[BEEF-vdW on rev-vdW-DF2 geometries] bare monoclinic ZrO2(001) substrate, ordered monolayer of the amine C10H6F17N (R-NH2 → RNH2*, R = 1H,1H,2H,2H-perfluorodecyl), 3.73 molecules/nm², 1 per cell (remark: this kind of calculation missed its lab check; such changes were mostly too negative; the surface may rebuild to a lower form): work function change upon coating (vacuum level shift, no band bending) = -1.37 eV
[r²SCAN] amorphous In-Zn oxide (In:Zn = 1:3), O atom (bonded to 1 In and 3 Zn; 3.24 Å from the defect) at an O vacancy with one H 3.0 Å away (charge -1; as H on metal; the missing O was bonded to 1 In and 3 Zn; the metals nearest to the vacant site are Zn at 1.4 Å, Zn at 1.5 Å, In at 2.1 Å, Zn at 2.5 Å and Zn at 3.2 Å) (remark: such values missed their lab check; a learned potential made the glass; it may ionize in a larger cell; metals trap two of the electrons, and in HSE06 such forms are almost never as stable as charge +1): ¹⁷O quadrupolar coupling constant C_Q = 3.59 MHz, asymmetry η_Q of the quadrupole coupling tensor = 0.62
[optB88-vdW//rev-vdW-DF2] the reaction W(s) + Si2H6(g) → WSi2(s) + 3 H2(g) (remark: not checked against measurements): ΔE_elec of reaction = -1.06 eV, Gibbs reaction energy at 200 °C, all gases at 1 bar each = -2.01 eV, Gibbs reaction energy at 300 °C, all gases at 1 bar each = -2.19 eV, Gibbs reaction energy at 400 °C, all gases at 1 bar each = -2.37 eV
[RPBE + harmonic transition-state theory on rescaled r²SCAN geometries and vibrations] an extra C atom in amorphous Al60Ti40, mean over cells, no tunneling (remark: not checked against measurements; for H in metallic glasses such barriers are mostly above the measured ones; a learned potential made the glass; may be off by several orders of magnitude): log₁₀(D/m² s⁻¹) at 25 °C = -37.8, log₁₀(D/m² s⁻¹) at 100 °C = -31.5, log₁₀(D/m² s⁻¹) at 400 °C = -20.4
[r²SCAN+rVV10] hexafluoroacetylacetone (enol) adsorbed on bare GaAs(110), coverage 0.74 per nm², intact: surface distortion energy = 0.75 eV, adsorbate preparation energy = 4.19 eV, ΔE_int of the deformed adsorbate and slab = -5.94 eV, dispersion component of the adsorption energy from the nonlocal correlation functional = -0.50 eV
[r²SCAN ΔSCF on r²SCAN+rVV10 geometries] TiN(111) with a full NH adlayer extending the nitrogen sublattice, F atom (bonded to C; one of 6 alike) of intact adsorbed hexafluoroacetylacetone (enol), coverage 1.08 × 10¹⁴ cm⁻² (remark: not checked against measurements; an idealized termination; a bond of the surface opens): core-level F 1s binding-energy shift (relative to F bonded to C in gaseous Hhfac, a mean over 6 such atoms, after adding the adsorbate-free surface's work function) = -3.84 eV, initial-state part of the F 1s shift (relative to F bonded to C in gaseous Hhfac, a mean over 6 such atoms, after adding the adsorbate-free surface's work function) = -2.30 eV, final-state (screening) part of the F 1s shift (relative to F bonded to C in gaseous Hhfac, a mean over 6 such atoms, after adding the adsorbate-free surface's work function) = -1.54 eV
[r²SCAN] hexagonal GaN, manganese-vacancy pair (Mn_Ga–V_Ga), minimum-energy configuration at every charge state (remark: the spin is unsure; not checked against measurements): Ω_rel for q = -1 with E_F at the valence-band maximum = 1.6 Å^3, trace of the relaxation volume tensor for q = -1, E_F at the CBM = -4.1 Å^3, biaxial strain coefficient of the formation energy ((001) plane, tensile strain positive) in charge state -1, Fermi energy at the valence-band maximum = -86 meV/%, minimum ∂E_form/∂ε over orientations, uniaxial tension along [100] with lateral relaxation, charge state -1, Fermi level at E_v = -58 meV/%, upper limit over orientations of the formation energy vs. tensile strain slope, uniaxial stress along [100], charge -1, Fermi energy at the valence band edge = -15 meV/%
[RPBE] single cobalt adatom on Al(111) whose surface layer is a quarter Mn (remark: the same calculation in r2SCAN+rVV10 missed its lab check on metal adatoms; a lower site may have been missed; the adatom is metastable, as it's lower once it enters or rearranges the surface; the adatom is partly embedded, or the surface buckles under it; functionals disagree on its spin; the added element's arrangement is assumed): adatom adsorption energy, E_ads = E(slab+atom) − E(slab) − E(atom) = -3.886 eV
[DD-PBE0 on HSE06 geometries] cubic Y2O3, substitutional scandium on the yttrium site (Sc_Y), charge +1, spin 1/2, on the Y site with 6 O at a mean 2.28 Å, about C1 symmetry, nucleus: Y with 6 O at 2.22 to 2.34 Å, 2.34 Å from the atom with the most spin: net spin within the atom's Voronoi cell = -0.011 electrons
[HSE06-D3(BJ)//r²SCAN+rVV10] clean MgO(100) slab, ligand transfer O* + SiF4 → O-SiF3* + F*, which hands F to a top Mg atom (originally bonded to 5 O), surface unit cell of 1.41 nm² (remark: not checked against measurements; a higher saddle may lie on the way; a lower path may exist; includes a rearrangement of the surface; the saddle covers only a later part of the step; the saddle covers only part of the step; the saddle may be that of another motion): backward reaction barrier = 0.03 eV
[r²SCAN] cubic InAl3As4 (P-43m), substitutional bismuth on the indium site (Bi_In), ordered alloy: QTAIM charge of the Bi atom with the defect in the +2 charge state = 0.61 e, QTAIM charge of the Bi atom with the defect in the +1 charge state = 0.66 e, QTAIM charge of the Bi atom with the defect in the 0 charge state = 0.70 e
[r²SCAN] orthorhombic Mo2C (Pbcn), antimony diffusion via vacancies, replacing molybdenum, paired with a molybdenum vacancy, with a < c < b (remark: not checked against measurements; activation energies built on it missed their lab check): migration energy along [100] = 4.19 eV, upper limit of the migration energy within the (010) plane = 4.25 eV, upper bound on the migration barrier for three-dimensional diffusion = 4.30 eV, highest saddle-point energy for solute jumps, relative to the most stable solute–vacancy pair = 3.93 eV
[r²SCAN+rVV10] tetragonal (P42/nmc) HfO2 with Ba on 6.25% of the cation sites and compensating vacancies on 3.12% of the O sites, clamped to the polar phase's (111) plane at +2% biaxial strain, in its own lowest orientation, one quasi-random Hf30Ba2O62 cell (remark: the tetragonal cell is distorted, and is tetragonal only on average): Ba effective coordination number = 7.3, average bond length of Ba = 2.626 angstrom, Hf effective coordination number = 6.4, average bond length of Hf = 2.132 angstrom, O effective coordination number = 3.2, average bond length of O = 2.138 angstrom
[r²SCAN] CoAl (Pm-3m), in biaxial tension in (110), equal strains in the plane, free along its normal (remark: run without spin, though a magnetic state lies lower at the highest stress): change in volume when biaxially strained by 0.8% = 1.2 %, change in volume when biaxially strained by 2% = 3.0 %, change in volume when biaxially strained by 4% = 5.9 %, change in volume when biaxially strained by 6% = 8.8 %, change in volume when biaxially strained by 8% = 11.6 %, change in volume when biaxially strained by 10% = 14.2 %
[PBEsol on HSE06 geometries] alpha-Al2O3, magnesium-zinc pair (Mg_Al–Zn_Al), charge +1, spin 3/2, about C1 symmetry, nucleus: O with 3 Al at 1.88 to 1.99 Å and 1 Zn at 2.07 Å, 4.72 Å from the atom with the most spin: isotropic ¹⁷O hyperfine constant A_iso = -6.49 MHz, ¹⁷O anisotropic hfi parameter (A∥ − a)/2 = -11.7 MHz, ¹⁷O NQCC = -3.69 MHz, net spin within the atom's Voronoi cell = 0.222 electrons
[DD-RSH-CAM] monoclinic As2Se3, substitutional scandium on the arsenic site (Sc_As), site 4e (3 × Se, mean bond length 2.42 Å) (remark: this charge state isn't settled): r_min(Sc–Se), charge state q = -2 = 2.63 angstrom, Sc off-site displacement, q = -2 = 0.64 angstrom
[B3LYP-D4/C-PCM] Al–O bond cleavage in AlCl2(H2O)-OAl(OH)2(H2O) (a cluster model of Al2O3) by HF in aqueous solution, 3 additional explicit waters, etchant concentration 1 mol/L, via initial coordination of the entering group to the metal (remark: this method missed its lab check; the metal has fewer neighbors than in many solids, so may react far more easily than its film; the metal may hold too few waters; ωB97M-V's barriers on metals are below measured ones; forms with a further bridge, which can be much lower, were left out): Gibbs free energy increase at 25 °C between the two points that define the ωB97M-V barrier = 47.1 kJ/mol
[DD-r²SCAN] diamond-cubic Ge (Fd-3m), arsenic-bismuth pair (As_Ge–Bi_Ge), minimum-energy configuration at every charge state: lowest principal elastic dipole moment at charge 0 (positive sign: defect expands the lattice) = 6.4 eV, intermediate eigenvalue of the elastic dipole tensor in charge state 0 (positive for lattice expansion) = 6.4 eV, largest principal value of the elastic dipole tensor in charge state 0 (positive for lattice expansion) = 11.2 eV
[r²SCAN+rVV10] Ag substituting for Al at the coincidence interface of Al-terminated θ-CuAl2(001) with two sheets of graphene, substituting for Al 1.4 Å from the interface plane, one solute atom per 1.08 nm², matched at 3:20 surface cells, rotated by 15°, graphene strained by 3.5% and -0.4% (remark: not checked against measurements; an idealized interface, with no sites tried inside the graphene): solute binding energy relative to a substitutional site in bulk CuAl2, negative if bound = -0.26 eV
[rev-vdW-DF2] the reaction cyclo[CH(SiH3)CHCHCHCH]* → cyclo[CH(SiH2)CHCHCHCH]* + H* on Ni/Si-terminated NiSi(010) (axes b < a < c) (remark: this method missed its lab check): activation energy (E_a) relative to the adsorbed reactant state = 0.08 eV, transition-state energy referenced to the vapour-phase reactant = -2.60 eV
[PBEsol] Y/V co-doped orthorhombic Pbcn HfO2 with 9.38% Y and 9.38% V on the cation sites, unstressed, disorder represented by a single Hf26Y3V3O64 quasirandom cell (remark: not checked against measurements): energy referenced to the polar Pca21 structure = 34.1 meV per formula unit
[HSE06] zinc-blende GaP, silicon-tellurium pair (Si_Ga–Te_P), charge +1, spin 1/2, about C3v symmetry, nucleus: Ga with 4 P at 2.36 to 2.37 Å, 7.74 Å from the atom with the most spin, mean of 6 alike (remark: this charge is never the stable one): net spin within the atom's Voronoi cell = 0.003 electrons, s-orbital spin population in the atom's PAW sphere = 0.001 electrons, l = 1 component of the spin population in the atom's PAW sphere = 0.001 electrons
[LAK on r²SCAN geometries] non-crystalline InGaZnO4, Zn atom (with a share of the trapped electrons; neighbours O at 1.94, 2.02 and 2.11 Å; nearest metal Ga at 2.58 Å; 1.56 Å from the defect) at an O vacancy with one H 2.3 Å away (charge -1; as H on metal; the missing O was bonded to 1 In and 2 Ga; the metals nearest to the vacant site are Ga at 1.5 Å, Zn at 1.6 Å, Zn at 2.3 Å, Ga at 2.5 Å and Ga at 3.0 Å) (remark: such values missed their lab check; a learned potential made the glass; metals trap two of the electrons, and in HSE06 such forms are almost never as stable as charge +1): C_Q(⁶⁷Zn) = -15.9 MHz, asymmetry η_Q of the quadrupole coupling tensor = 0.82
[r²SCAN] a-InZnO (In:Zn = 1:2), O atom (bonded to 2 In and 2 Zn; 3.50 Å from the defect) at interstitial H (charge +1; as a hydroxyl; nearest metals In at 2.5 Å, In at 2.5 Å, In at 2.6 Å, In at 2.7 Å and In at 3.5 Å) (remark: not checked against measurements; a learned potential made the glass; includes a lasting rearrangement of the glass; without the cell's charged background, about 0.2 eV higher per unit of positive charge; with the core hole its sign may differ): initial-state ΔBE(O 1s) vs. the O mean in the defect-free film = 0.19 eV, O 1s binding energy shift in the initial-state approximation, relative to the same atom without the defect = 0.05 eV